LaB6 (Pm-3m), on the lattice of CaB6 by DFT (PBE) (remark: without LO-TO splitting) -> highest-frequency Γ mode without LO–TO splitting 1265 cm⁻¹; vs experimental value: unstrained LaB6 (Pm-3m): highest zone-centre phonon = 1262 cm⁻¹ (single crystal, A1g mode, highest of the Raman-active modes, Raman scattering)
Ge4Si3Sn3 (Cm, monoclinic) by GFN1-xTB (tight binding) -> volume per atom 25.9 Å³ per atom
Ti3NiSi4 (Pm) by DFT (PBEsol) -> formation energy per atom -0.63 eV per atom
cubic CoSe2 (Pa-3), +1% uniaxial strain along [111] by PET-MAD-S 1.6 (machine-learned potential) -> energy difference ΔE with respect to the unstrained lattice 0.675 meV per atom, uniaxial stress (tension positive) 1.327 GPa